Computed values

## Zr$_3$Sc$_3$Ru$_2$Pd$_4$ [I4/mmm, #139], -1.6% biaxial strain in the (110) plane
SevenNet-l3i5 (machine-learned potential) results
remark: without LO-TO splitting
highest optical phonon frequency at Γ: 236 1/cm

## Mo$_2$IrRh [P4/mmm, #123], +2.4% biaxial strain in the (001) plane, other dimensions held
HSE06 results
remark: doubtful: differences from other cells or methods may come from unequal k-meshes, smearings or other settings; without LO-TO splitting
highest optical phonon frequency at Γ: 186 1/cm

## BaV2As2O11 [R-3m]
r²SCAN+D3(BJ) results
remark: without LO-TO splitting
highest optical phonon frequency at Γ: 996 1/cm

## damiaoite (PtIn$_2$)
r2SCAN results
remark: without LO-TO splitting
highest optical phonon frequency at Γ: 137 1/cm